Computed values

Ga-Zn-O in the amorphous phase (Ga:Zn at. ratio 1:1), O atom (neighbours Ga at 1.84 Å (which has 4 O), Zn at 2.05 Å (4 O), Ga at 2.06 Å (5 O), Ga at 2.29 Å (5 O); 2.44 Å from the defect) at interstitial H (charge 0; as H on metal; nearest metals Zn at 1.8 Å, Ga at 2.6 Å, Ga at 2.7 Å, Ga at 2.8 Å and Ga at 2.9 Å) by r2SCAN meta-GGA (remark: a learned potential made the glass; this form is never the stable one in HSE06) -> net s spin on the atom (in its PAW sphere) 0.005 electrons, net p spin on the atom (in its PAW sphere) 0.104 electrons
amorphous In-Ga-Zn oxide (In:Ga:Zn = 1:1:4), Zn atom (neighbours O at 1.98, 2.02, 2.08 and 2.24 Å; nearest metal Zn at 2.96 Å; 1.9 Å from the defect) at an O vacancy (charge +1; the missing O was bonded to 3 Zn; nearest metals Zn at 1.9 Å, Zn at 1.9 Å, Zn at 2.5 Å, Zn at 3.0 Å and Zn at 3.0 Å) by HSE06 on r²SCAN geometries (remark: a learned potential made the glass; it may ionize in a larger cell; this form is never the stable one in HSE06) -> net s spin on the atom (in its PAW sphere) 0.040 electrons, net p spin on the atom (in its PAW sphere) 0.031 electrons, net d spin on the atom (in its PAW sphere) 0.006 electrons
amorphous In-Ga oxide (In:Ga = 1:2), In atom (neighbours O at 2.06, 2.10, 2.31 and 2.32 Å; nearest metal Ga at 3.06 Å; 2.08 Å from the defect) at an O vacancy (charge +1; the missing O was bonded to 2 In and 1 Ga; nearest metals Ga at 1.9 Å, In at 2.1 Å, In at 2.4 Å, Ga at 3.0 Å and Ga at 3.4 Å) by LAK on r²SCAN geometries (remark: a learned potential made the glass; this form is never the stable one in HSE06) -> net s spin on the atom (in its PAW sphere) 0.066 electrons, net p spin on the atom (in its PAW sphere) 0.045 electrons, net d spin on the atom (in its PAW sphere) 0.005 electrons
amorphous In-Zn oxide (In:Zn = 1:1), O atom (neighbours Zn at 1.89 Å (which has 4 O), Zn at 1.90 Å (4 O), In at 2.04 Å (4 O); 3.15 Å from the defect) at an O vacancy (charge +1; the missing O was bonded to 1 In and 3 Zn; nearest metals In at 1.8 Å, Zn at 1.9 Å, Zn at 2.2 Å, Zn at 2.6 Å and Zn at 3.3 Å) by LAK on r²SCAN geometries (remark: a learned potential made the glass; it may ionize in a larger cell; this form is never the stable one in HSE06) -> net s spin on the atom (in its PAW sphere) 0.004 electrons, net p spin on the atom (in its PAW sphere) 0.048 electrons
amorphous InGaZnO4, Zn atom (neighbours O at 1.89, 1.93, 2.02 and 2.20 Å; H at 1.75 Å; nearest metal Ga at 2.96 Å; 1.75 Å from the defect) at interstitial H (charge 0; as H on metal; nearest metals Zn at 1.8 Å, Zn at 2.3 Å, In at 3.2 Å, Ga at 3.2 Å and In at 3.3 Å) by r2SCAN meta-GGA (remark: a learned potential made the glass; the structure isn't a minimum in HSE06; this form is never the stable one in HSE06) -> net s spin on the atom (in its PAW sphere) -0.014 electrons, net p spin on the atom (in its PAW sphere) 0.017 electrons, net d spin on the atom (in its PAW sphere) 0.088 electrons
amorphous Ga2O3, Ga atom (neighbours O at 1.77, 1.82, 1.85 and 1.88 Å; nearest metal Ga at 2.75 Å; 4.29 Å from the defect) at an O vacancy holding one H (charge 0; as H on metal; the missing O was bonded to 3 Ga; nearest metals Ga at 1.8 Å, Ga at 1.9 Å, Ga at 2.1 Å, Ga at 3.1 Å and Ga at 3.3 Å) by HSE06 on r²SCAN geometries (remark: a learned potential made the glass; this form is never the stable one in HSE06) -> net s spin on the atom (in its PAW sphere) 0.003 electrons, net p spin on the atom (in its PAW sphere) 0.000 electrons, net d spin on the atom (in its PAW sphere) 0.002 electrons
amorphous Ga-Zn oxide (Ga:Zn = 5:1), Ga atom (neighbours O at 1.81, 1.82, 1.83 and 1.88 Å; nearest metal Ga at 2.97 Å; 2.27 Å from the defect) at an O vacancy holding one H (charge 0; as H on metal; the missing O was bonded to 3 Ga; nearest metals Ga at 1.8 Å, Ga at 1.9 Å, Ga at 2.3 Å, Ga at 2.9 Å and Ga at 3.3 Å) by HSE06 on r²SCAN geometries (remark: a learned potential made the glass; this form is never the stable one in HSE06) -> net s spin on the atom (in its PAW sphere) 0.005 electrons, net p spin on the atom (in its PAW sphere) 0.005 electrons, net d spin on the atom (in its PAW sphere) 0.001 electrons
amorphous In-Ga-Zn oxide (In:Ga:Zn = 3:1:1), In atom (neighbours O at 2.09, 2.11, 2.15 and 2.21 Å; nearest metal In at 3.15 Å; 2.01 Å from the defect) with the most spin in its sphere at an O vacancy holding one H (charge 0; as H on metal; the missing O was bonded to 2 In, 1 Ga and 1 Zn; nearest metals In at 2.0 Å, In at 2.1 Å, In at 2.5 Å, Zn at 2.6 Å and Ga at 3.2 Å) by HSE06 on r²SCAN geometries (remark: a learned potential made the glass; this form is never the stable one in HSE06) -> net s spin on the atom (in its PAW sphere) 0.090 electrons, net p spin on the atom (in its PAW sphere) 0.063 electrons, net d spin on the atom (in its PAW sphere) 0.010 electrons
amorphous indium gallium zinc oxide with an atomic ratio of In:Ga:Zn = 2:3:1, In atom (neighbours O at 2.03, 2.07, 2.07 and 2.13 Å; nearest metal Zn at 3.28 Å; 2.29 Å from the defect) at an O vacancy (charge +1; the missing O was bonded to 3 In; nearest metals In at 1.7 Å, In at 2.2 Å, In at 2.3 Å, Ga at 3.1 Å and Zn at 3.4 Å) by r2SCAN meta-GGA (remark: a learned potential made the glass; this form is never the stable one in HSE06) -> net s spin on the atom (in its PAW sphere) 0.011 electrons, net p spin on the atom (in its PAW sphere) 0.007 electrons, net d spin on the atom (in its PAW sphere) 0.004 electrons
amorphous In-Ga-Zn oxide (In:Ga:Zn = 1:1:2), In atom (neighbours O at 2.11, 2.12, 2.13, 2.15 and 2.19 Å; nearest metal Zn at 2.89 Å; 3.03 Å from the defect) at an O vacancy holding two H (charge +1; as two H on metals; the missing O was bonded to 1 Ga and 2 Zn; nearest metals Ga at 1.9 Å, Zn at 2.0 Å, Zn at 2.2 Å, Zn at 3.2 Å and Ga at 3.3 Å) by r2SCAN meta-GGA (remark: a learned potential made the glass; the structure isn't a minimum in HSE06; this form is never the stable one in HSE06) -> net s spin on the atom (in its PAW sphere) -0.001 electrons, net p spin on the atom (in its PAW sphere) -0.002 electrons, net d spin on the atom (in its PAW sphere) 0.000 electrons
Ga-Zn-O in the amorphous phase (Ga:Zn at. ratio 1:2), Ga atom (neighbours O at 1.82, 1.86 and 1.99 Å; nearest metal Zn at 3.02 Å; 1.7 Å from the defect) with the most spin in its sphere at an O vacancy (charge +1; the missing O was bonded to 1 Ga and 2 Zn; nearest metals Ga at 1.7 Å, Zn at 2.0 Å, Zn at 2.3 Å, Ga at 3.2 Å and Ga at 3.5 Å) by HSE06 on r²SCAN geometries (remark: a learned potential made the glass; this form is never the stable one in HSE06) -> net s spin on the atom (in its PAW sphere) 0.098 electrons, net p spin on the atom (in its PAW sphere) 0.096 electrons, net d spin on the atom (in its PAW sphere) 0.008 electrons
amorphous indium gallium zinc oxide with an atomic ratio of In:Ga:Zn = 1:4:1, O atom (neighbours Ga at 1.85 Å (which has 4 O), Zn at 1.93 Å (3 O), Ga at 2.01 Å (4 O); 2.54 Å from the defect) at an O vacancy holding one H (charge 0; as H on metal; the missing O was bonded to 2 Ga and 1 Zn; nearest metals Ga at 1.8 Å, Ga at 2.0 Å, Zn at 2.1 Å, Ga at 2.9 Å and Ga at 3.6 Å) by r2SCAN meta-GGA (remark: a learned potential made the glass; it may ionize in a larger cell; this form is never the stable one in HSE06) -> net s spin on the atom (in its PAW sphere) 0.012 electrons, net p spin on the atom (in its PAW sphere) 0.030 electrons
amorphous indium gallium zinc oxide with an atomic ratio of In:Ga:Zn = 1:2:1, In atom (neighbours O at 2.16, 2.29, 2.32, 2.39 and 2.52 Å; nearest metal Ga at 3.06 Å; 2.62 Å from the defect) with the most spin in its sphere at an O vacancy (charge +1; the missing O was bonded to 1 In, 1 Ga and 1 Zn; nearest metals Ga at 1.9 Å, Zn at 2.0 Å, In at 2.6 Å, In at 3.1 Å and Ga at 3.4 Å) by r2SCAN meta-GGA (remark: a learned potential made the glass; this form is never the stable one in HSE06) -> net s spin on the atom (in its PAW sphere) 0.217 electrons, net p spin on the atom (in its PAW sphere) 0.065 electrons, net d spin on the atom (in its PAW sphere) 0.000 electrons
In-Zn-O in the amorphous phase (In:Zn at. ratio 1:5), Zn atom (neighbours O at 1.90, 2.04 and 2.20 Å; nearest metal Zn at 2.71 Å; 1.8 Å from the defect) with the most spin in its sphere at an O vacancy (charge +1; the missing O was bonded to 4 Zn; nearest metals Zn at 1.8 Å, Zn at 2.1 Å, Zn at 2.3 Å, Zn at 2.6 Å and Zn at 3.6 Å) by r2SCAN meta-GGA (remark: a learned potential made the glass; it may ionize in a larger cell; this form is never the stable one in HSE06) -> net s spin on the atom (in its PAW sphere) 0.058 electrons, net p spin on the atom (in its PAW sphere) 0.044 electrons, net d spin on the atom (in its PAW sphere) 0.000 electrons
Ga-Zn-O in the amorphous phase (Ga:Zn at. ratio 1:5), O atom (neighbours Zn at 1.94 Å (which has 4 O), Ga at 1.94 Å (5 O), Zn at 1.95 Å (3 O), Zn at 2.04 Å (5 O); 4.56 Å from the defect) at an O vacancy holding one H (charge 0; as H on metal; the missing O was bonded to 1 Ga and 2 Zn; nearest metals Ga at 1.6 Å, Zn at 2.1 Å, Zn at 2.9 Å, Zn at 3.1 Å and Zn at 3.5 Å) by HSE06 on r²SCAN geometries (remark: a learned potential made the glass; this form is never the stable one in HSE06) -> net s spin on the atom (in its PAW sphere) 0.003 electrons, net p spin on the atom (in its PAW sphere) 0.042 electrons
In-Ga-O in the amorphous phase (In:Ga at. ratio 1:5), H atom (neighbours Ga at 1.69 Å (which has 4 O), Ga at 1.82 Å (4 O); nearest O at 2.65 and 2.68 Å) at an O vacancy holding one H (charge 0; as H on metal; the missing O was bonded to 3 Ga; nearest metals Ga at 1.9 Å, Ga at 1.9 Å, Ga at 2.0 Å, Ga at 3.1 Å and Ga at 3.6 Å) by r2SCAN meta-GGA (remark: a learned potential made the glass; this form is never the stable one in HSE06) -> net s spin on the atom (in its PAW sphere) 0.021 electrons
amorphous indium gallium zinc oxide with an atomic ratio of In:Ga:Zn = 1:3:6, In atom (neighbours O at 2.07, 2.13, 2.23, 2.25, 2.26 and 2.27 Å; nearest metal Ga at 3.06 Å; 4.51 Å from the defect) at an O vacancy (charge +1; the missing O was bonded to 1 Ga and 3 Zn; nearest metals Ga at 1.8 Å, Zn at 1.9 Å, Zn at 2.1 Å, Zn at 2.6 Å and Ga at 3.1 Å) by HSE06 on r²SCAN geometries (remark: a learned potential made the glass; this form is never the stable one in HSE06) -> net s spin on the atom (in its PAW sphere) 0.004 electrons, net p spin on the atom (in its PAW sphere) 0.003 electrons, net d spin on the atom (in its PAW sphere) 0.001 electrons
In-Ga-O in the amorphous phase (In:Ga at. ratio 2:1), Ga atom (neighbours O at 1.82, 1.84, 1.85 and 1.88 Å; nearest metal In at 3.05 Å; 4.75 Å from the defect) at an O vacancy (charge +1; the missing O was bonded to 2 In and 2 Ga; nearest metals Ga at 1.8 Å, In at 2.5 Å, Ga at 2.6 Å, In at 2.8 Å and Ga at 3.4 Å) by LAK on r²SCAN geometries (remark: a learned potential made the glass; it may ionize in a larger cell; this form is never the stable one in HSE06) -> net s spin on the atom (in its PAW sphere) 0.006 electrons, net p spin on the atom (in its PAW sphere) 0.005 electrons, net d spin on the atom (in its PAW sphere) 0.001 electrons
In-Zn-O in the amorphous phase (In:Zn at. ratio 1:2), O atom (neighbours Zn at 1.95 Å (which has 4 O), In at 2.04 Å (5 O), In at 2.05 Å (4 O); 5.42 Å from the defect) at an O vacancy holding one H (charge 0; as H on metal; the missing O was bonded to 1 In and 2 Zn; nearest metals Zn at 1.8 Å, Zn at 2.0 Å, In at 2.1 Å, In at 3.2 Å and Zn at 3.3 Å) by LAK on r²SCAN geometries (remark: a learned potential made the glass; it may ionize in a larger cell; this form is never the stable one in HSE06) -> net s spin on the atom (in its PAW sphere) 0.008 electrons, net p spin on the atom (in its PAW sphere) 0.057 electrons